DFT-r2SCAN gives an O atom (bonded to 4 In; to 3 In without the defect; 2.80 Å from the defect) at an O vacancy holding one H (charge +1; as H on metal; the missing O was bonded to 3 In and 1 Ga; nearest metals In at 2.5 Å, In at 2.5 Å, In at 2.7 Å, Ga at 2.7 Å and In at 3.0 Å) in amorphous In-Ga oxide (In:Ga = 1:1) (remark: such values missed their lab check; a learned potential made the glass; includes a lasting rearrangement of the glass; the sign means little, as η is near 1) a quadrupole coupling C_Q of ¹⁷O of -2.62 MHz and a field-gradient asymmetry η of 0.91. DFT-r2SCAN predicts that an O atom (bonded to 1 In, 1 Ga and 1 Zn; 3.34 Å from the defect) at an O vacancy holding one H (charge -1; as H on metal; the missing O was bonded to 1 In, 1 Ga and 1 Zn; nearest metals Ga at 1.7 Å, Zn at 1.7 Å, In at 2.4 Å, Ga at 2.6 Å and In at 2.9 Å) in amorphous-phase InGaZnO$_4$ (remark: such values missed their lab check; a learned potential made the glass; it may ionize in a larger cell; metals trap two of the electrons, and in HSE06 such forms are almost never as stable as charge +1; the sign means little, as η is near 1) has a quadrupole coupling C_Q of ¹⁷O of 2.88 MHz and a field-gradient asymmetry η of 0.93. DFT-r2SCAN predicts that an O atom (neighbours Ga at 1.80 Å (which has 4 O), Ga at 1.83 Å (4 O); 2.56 Å from the defect) at interstitial H (charge -1; as H on metal; nearest metals Ga at 1.7 Å, Zn at 1.9 Å, Ga at 2.5 Å, Ga at 2.6 Å and Ga at 3.2 Å) in amorphous mixed oxide of indium, gallium and zinc in the atomic proportions 1:4:1 (remark: such values missed their lab check; a learned potential made the glass; usually not the lowest form at this charge) has a quadrupole coupling C_Q of ¹⁷O of -6.26 MHz and a field-gradient asymmetry η of 0.41. HSE06 on r2SCAN geometries gives an O atom (bonded to 2 In and 1 Zn; 3.15 Å from the defect) at an O vacancy (charge +2; the missing O was bonded to 2 In and 2 Zn; nearest metals In at 2.4 Å, In at 2.5 Å, Zn at 2.6 Å, Zn at 2.6 Å and Zn at 3.4 Å) in amorphous In-Zn-O with In:Zn = 1:5 (remark: such values missed their lab check; a learned potential made the glass) a quadrupole coupling C_Q of ¹⁷O of 5.48 MHz.